{"compound": "the gas-phase dissociative electron attachment e⁻ + InI2 → InI⁻ + I", "method": "r2SCAN-D4//ωB97X-D3(BJ)", "remark": "not checked against measurements", "thermochemical threshold energy at 0 K [eV]": 0.41}
{"compound": "O2 adsorbed on Si-terminated NiSi2(111)", "method": "rev-vdW-DF2", "remark": "some starts fell apart, so it may be short-lived", "shortest bond from adsorbate O to surface Si [Å]": 1.68, "O-O bond length within the adsorbate [Å]": 1.62}
{"compound": "tetragonal (P42/nmc) ZrO₂:Gd with Gd at a cation-site fraction of 6.25% and compensating V_O at an O-site fraction of 1.56%", "system": "clamped to the polar phase's (111) plane at -1% biaxial strain, in its own lowest orientation, one quasi-random Zr30Gd2O63 cell", "method": "PBEsol", "remark": "the same calculation in r2SCAN+rVV10 missed its lab check", "mean static permittivity (at fixed strain)": 44.6, "static permittivity normal to the film (at fixed strain, with its fourfold axis at about 55° to the film's normal)": 51.3, "lowest principal static permittivity (at fixed strain)": 22.9, "middle principal static permittivity (at fixed strain)": 45.1, "highest principal static permittivity (at fixed strain)": 65.7}
{"compound": "C₂H₂ adsorbate on Al-terminated γ-TiAl (110)", "method": "r2SCAN+rVV10//rev-vdW-DF2", "remark": "the same calculation in rev-vdW-DF2 missed its lab check; the slab's lower magnetic state isn't used", "adsorption energy (negative if bound) [eV]": -2.85, "formation energy (against CH4(g) and H2(g)) [eV]": 2.06}
{"compound": "an isolated pair of neutral Sn and Ba atoms", "system": "lowest electronic state found, relative to the separate atoms", "method": "scalar-relativistic MP2", "remark": "not checked against measurements", "interaction energy (2.8 Å apart) [eV]": -0.757}
{"compound": "Ruddlesden-Popper Sr₃Ti₂O₇ with Sr-site Ca substitution (x = 2/2 per formula unit)", "system": "lowest arrangement found, stress-free, space group Cc, the ideal Ruddlesden-Popper cell's axes a ≤ b", "method": "r2SCAN+rVV10", "remark": "not checked against measurements", "lattice constant a [Å]": 3.879, "lattice constant b [Å]": 3.879, "lattice constant c [Å]": 19.907, "volume per formula unit [Å³]": 149.79, "mean bond angle at the anions that join octahedra [degrees]": 169.8, "largest deviation of a cell angle from 90° [degrees]": 0.4}
{"compound": "interstitial H in amorphous In-Ga-Zn-O with an In:Ga:Zn atomic ratio of 10:1:1", "system": "charge +1, as a hydroxyl whose O is bonded to In at 2.14 Å, In at 2.20 Å, with the next O 1.98 Å from H", "method": "r2SCAN", "remark": "a learned potential made the glass; this method's wavenumbers just missed their lab check", "harmonic O-H stretch wavenumber [cm-1]": 3515, "O-H bond length [Å]": 0.977, "Bader charge of H [e]": 0.60}
{"compound": "single C-for-Se substitution in a freestanding 2H-WSe₂ monolayer strained in plane to εxx = εyy = +2%", "method": "HSE06", "remark": "a lower bound, as the guest's own compounds aren't counted; not checked against measurements", "formation energy when neutral (W-rich, with C from graphite) [eV]": 2.43, "formation energy when neutral (Se-rich, with C from graphite) [eV]": 3.39}
{"compound": "tetragonal (P42/nmc) Hf0.5Zr0.5O2 with V on 12.5% of the cation sites and N on 6.25% of the anion sites", "system": "stress-free, one quasi-random Hf14Zr14V4O60N4 cell", "method": "HSE06", "remark": "the same calculation in r2SCAN+rVV10 missed its lab check; the tetragonal cell is distorted, and is tetragonal only on average", "mean static permittivity (at fixed strain)": 36.4, "lowest principal static permittivity (at fixed strain)": 20.5, "middle principal static permittivity (at fixed strain)": 40.1, "highest principal static permittivity (at fixed strain)": 48.7}
{"compound": "β-Si₃N₄(0001) surface with 6.0 OH and 6.0 NH groups per nm²", "system": "surface O atom (bonded to Si, and to Hf of the adsorbate; accepting an H bond from N; level with the adsorbate-free surface's top heavy atom) beside intact adsorbed HfCl4, coverage 0.67 per nm²", "method": "r2SCAN ΔSCF on r2SCAN+rVV10 geometries", "remark": "its lab check passed, but had no case like this; the surface is metastable, as it has a lower form; a bond of the surface opens", "core-level O 1s binding energy (from the vacuum level of the adsorbate-free surface, calibrated to one measured line) [eV]": 537.00}
{"compound": "Cl_i in amorphous In₂O₃", "system": "mean over sites, Fermi level at the conduction band minimum, against ½Cl2", "method": "r2SCAN", "remark": "a learned potential made the glass; not checked against measurements", "formation energy (charge -1) [eV]": -0.39}
{"compound": "bare anatase TiO2(101)", "system": "etch step COF2(g) → COF (on 1 O and 1 Ti) + F (on 1 Ti) (COF2 breaking its C-F bond), 1.16 nm² cell", "method": "r2SCAN+rVV10", "highest occupied level of the slab (before the step, relative to vacuum) [eV]": -7.85, "lowest unoccupied level of the slab (before the step, relative to vacuum) [eV]": -4.97, "change in the cell's outward dipole (with the products adsorbed, from the surface before the step) [e Å]": -0.25}
{"compound": "gas-phase reaction HF + Si(OH)(OSiH3)3 → H2O + SiF(OSiH3)3", "system": "second reactant: a molecular model of a lone silanol; surface modeled: silica", "method": "PBE0-D3(BJ)//ωB97X-D3(BJ)", "remark": "not checked against measurements", "activation enthalpy at 298 K (from separated reactants, singlet path) [kJ/mol]": 61.4}
{"compound": "amorphous SiO₂ with 4.1 OH/nm²", "system": "reaction [C2H2N3]* + MoO2Cl2 → Cl* + [C2H2N3]MoO2Cl at a full inhibitor layer of 1,2,4-triazole (bound by triazole + OH* → C2H2N3* + H2O; 3.4 per nm²), less one molecule per cell,, 1.45 nm² cell", "method": "r2SCAN+rVV10", "remark": "one patch of a glass that a learned potential made; the slab has a lower form", "Bader charge of the reacting Si atom at the transition state [e]": 3.29, "Bader charge of the reacting N atom at the transition state [e]": -0.77, "Bader charge of the reacting Mo atom at the transition state [e]": 2.52, "Bader charge of the reacting Cl atom at the transition state [e]": -0.75}
{"compound": "gaseous InMeBr2", "system": "name: dibromo(methyl)indium", "method": "ωB97M-V without VV10//ωB97X-D3(BJ)", "remark": "not checked against measurements", "mean static electronic polarizability [Å³]": 14.0}
{"compound": "clean Cu(111)", "system": "reaction AlHMe2 → AlHMe* + Me* (AlHMe2 = hydridodimethylaluminium), 0.88 nm² cell, gas at 10 Pa", "method": "transition-state theory on r2SCAN+rVV10", "remark": "this method missed its lab check on sticking probabilities; with estimated vibrations", "log10 of the prefactor of the reaction from the adsorbed state in s⁻¹ (250 °C)": 13.6, "log10 of the rate constant of the reaction from the adsorbed state in s⁻¹ (250 °C)": 9.2}
{"compound": "hydroxylated monoclinic ZrO2(-111), with 4.5 bridging OH per nm²", "system": "C atom (in C4H12NSi; bonded to 3 H and C; one of 2 alike) of the adsorbed product of the step O-H* + SiH2(NEt2)2 → O-SiH2(NEt2)* + HNEt2, coverage 0.75 per nm²", "method": "r2SCAN ΔSCF on r2SCAN+rVV10 geometries", "remark": "not checked against measurements; the product may have lower forms", "core-level C 1s binding-energy shift (relative to C bonded to 3 H and C in gaseous SiH2(NEt2)2) [eV]": -0.58, "initial-state part of the C 1s shift (relative to C bonded to 3 H and C in gaseous SiH2(NEt2)2) [eV]": 0.36, "final-state (screening) part of the C 1s shift (relative to C bonded to 3 H and C in gaseous SiH2(NEt2)2) [eV]": -0.94}
{"compound": "rhodium", "space_group": "Fm3̄m", "system": "free-standing 0.44 nm thick (111) film, 2 atomic layers", "method": "r2SCAN", "remark": "this method missed its lab check on elements' work functions; the relaxation wasn't fully converged; magnetic here, unlike the bulk, perhaps spuriously", "work function [eV]": 5.19}
{"compound": "bare Mo(110)", "system": "H2O adsorbed on a full inhibitor layer of bis(dimethylamino)dimethylsilane (bound by SiMe2(NMe2)2 → SiC6H17N2* + ½ H2; 2.0 per nm²), 1.54 nm² cell", "method": "optB88-vdW//r2SCAN+rVV10", "remark": "r2SCAN+rVV10 missed its lab check on layers' densities and losses; includes a rearrangement of the surface", "molecular adsorption energy (negative if bound) [eV]": -0.24}
{"compound": "Si (Fd-3m) with Al on 0.463% of the Si sites (2.3×10²⁰ cm⁻³)", "system": "periodic array of neutral dopants, at the undoped r2SCAN lattice, no spin-orbit coupling", "method": "r2SCAN", "remark": "not checked against measurements", "band velocity relative to the undoped band's (corrected for the array's band folding, at the Fermi surface)": 0.96, "spectral weight kept by the unfolded band (at the Fermi surface) [%]": 89, "share of the band on Al (at the Fermi surface) [%]": 1.9, "share of the band on the replaced atom before doping (at the Fermi surface) [%]": 0.5}
{"compound": "the gas-phase reaction In(NMe2) → In + NMe2", "method": "a collision-limit estimate on PBE0-D3(BJ)", "remark": "not checked against measurements; spin-orbit coupling is treated only roughly", "log10 of an upper bound on the high-pressure rate constant in s⁻¹ (200 °C)": -9.0, "log10 of an upper bound on the high-pressure rate constant in s⁻¹ (300 °C)": -4.6, "log10 of an upper bound on the high-pressure rate constant in s⁻¹ (400 °C)": -1.5}
{"compound": "4H-SiC(0001) with a monolayer of OH (one on each top Si site)", "system": "I atom (bonded to Hf; one of 4 alike) of intact adsorbed HfI4, coverage 1.02 per nm²", "method": "r2SCAN+rVV10", "remark": "an idealized termination", "bond length I-Hf [Å]": 2.79, "height above the adsorbate-free surface's top heavy atom [Å]": 3.0}
{"compound": "Si-O bond-breaking step for hydrogen silsesquioxane (cluster model SiH(OH)₂-OSiH₃) reacting with H₃PO₄ in water", "system": "3 further explicit waters, etchant at 1 mol/L, a second alternative to the lowest path found, associative path", "method": "r2SCAN-D4/SMD//B3LYP-D4", "remark": "this method missed its lab check", "Gibbs energy barrier at 25 °C (largest rise from the reactants or any minimum reached first) [kJ/mol]": 59.7}
{"compound": "Ti-substituted Pca2₁ Hf₀.₅Zr₀.₅O₂, 6.25% of cation sites", "system": "(111) film at +2% biaxial strain, one quasi-random Hf15Zr15Ti2O64 cell, uniform polarization reversal with the polar and spacer layers swapping roles", "method": "r2SCAN+rVV10", "remark": "not checked against measurements", "energy of the reversed state relative to the start, with the dopants left in place [meV per formula unit]": 0.1, "spontaneous polarization (half the charge switched along c) [μC/cm²]": 44.6, "spontaneous polarization (normal to the film) [μC/cm²]": 25.5}